Calculated properties

RhPt in Pmmn was studied in OFR2, where its density of states within about 0.2 eV of the Fermi energy equals 1.645 states/eV per atom, its mean carrier speed at the Fermi energy equals 3.300 10⁵ m/s and its energy relative to the P4/mmm phase equals -4.15 meV per atom.
BaSrZnGe in Amm2 was studied in LDA, where its density of states within about 0.2 eV of the Fermi energy equals 0.656 states/eV per atom and its mean carrier speed at the Fermi energy equals 2.306 10⁵ m/s.
YO₂ in P1̄ was studied in HSEsol, where its density of states within about 0.2 eV of the Fermi energy equals 0.172 states/eV per atom.
YTiAg₄ in Cmmm (with the lattice vectors of YScAg₄) was studied in r2SCAN, where its density of states within about 0.2 eV of the Fermi energy equals 0.390 states/eV per atom, its degree of spin polarisation around EF equals 0.13 %, its highest spin magnetic moment among all atomic sites equals 1.124 μ_B, its ħω_p (directional average) equals 3.495 eV and its ⟨ρλ⟩ (orientational average) equals 21.64 10⁻¹⁶ Ω m².
SrPdZn2In in Imm2 was studied in PBEsol, where its density of states within about 0.2 eV of the Fermi energy equals 0.532 states/eV per atom, its Hill shear modulus equals 19.78 GPa, its Young's modulus (Voigt–Reuss–Hill average) equals 53.65 GPa, its ħω_p (directional average) equals 5.689 eV, its ⟨ρλ⟩ (orientational average) equals 11.33 10⁻¹⁶ Ω m² and its VRH Poisson's ratio equals 0.356.
Within HSE06, Mg₂NbPd₃ in P4/mmm (under biaxial strain of +2% in the (100) plane, other dimensions fixed) is found to have a density of states within about 0.2 eV of the Fermi energy of 0.370 states/eV per atom and a mean in-plane stress (negative in compression) of 5.043 GPa.
In₂BAlSb₄ in Pm was studied in HSE06, where its density of states within about 0.2 eV of the Fermi energy equals 0.030 states/eV per atom.
ScPt₈ in I4/mmm was studied in HISS, where its density of states within about 0.2 eV of the Fermi energy equals 0.687 states/eV per atom.
Within LDA, HfRuTiSi2 in I-4m2 is found to have a density of states within about 0.2 eV of the Fermi energy of 0.555 states/eV per atom.
Co₂NiGe₂ in R3m (under uniaxial strain of -0.8% in the [112̄0] direction) was studied in r²SCAN+SOC, where its density of states within about 0.2 eV of the Fermi energy equals 0.488 states/eV per atom.
Within LDA, VMo in Imma is found to have a density of states within about 0.2 eV of the Fermi energy of 0.727 states/eV per atom and a mean carrier speed at the Fermi energy of 5.053 10⁵ m/s.
Within HSE06, ZrTiW in Imma is found to have a density of states within about 0.2 eV of the Fermi energy of 1.083 states/eV per atom.